Ni3Sn (P63/mmc); r²SCAN; elastic constant (C11): 300 GPa; elastic constant (C12): 132 GPa; elastic constant (C13): 122 GPa; elastic constant (C33): 331 GPa; elastic constant (C44): 56.4 GPa